We ran GGA-PBE on an atomically thin sheet of Ga₂Hg₂SSe₃ and found that its mean distance to the nearest neighbour is 2.551 Å, its height between the outermost atoms is 4.920 Å, its lattice constant a is 4.013 Å, its lattice constant b is 6.990 Å and its mean distance from the Hg site to its 4 nearest neighbours is 2.577 Å.